Simulation summary

Al₄Cu₂Ni₃Pt in P3m1, No. 156, +1% biaxial strain in the (10-10) plane by GGA-PBEsol => volume 13.8 Å³ per atom